* CaCo₂GeP in I4mm: r2SCAN plasma frequency 3.42 eV, rms Fermi velocity 3.79 ×10⁵ m/s, resistivity times mean free path 17.0 ×10⁻¹⁶ Ω m², lowest plasma frequency 3.27 eV, highest plasma frequency 3.69 eV, resistivity times mean free path along best axis 16.1 ×10⁻¹⁶ Ω m²
* I₆LuNaRb₂ in Fm3̄m: HSE06 theoretical band gap 4.41 eV
* scheelite-type AsNdO₄: r2SCAN bulk over shear modulus 2.32, longitudinal sound speed 6.17 km/s, transverse sound speed 3.23 km/s, mean sound speed 3.61 km/s, Debye temperature 461 K, minimum lattice thermal conductivity 1.3 W/(m K)
* Cu₂MgO₈V₂ in P2₁/c: r2SCAN+U nearest neighbours (V–O) 1.66 Å, nearest neighbours (Cu–O) 1.91 Å, nearest neighbours (Mg–O) 2.04 Å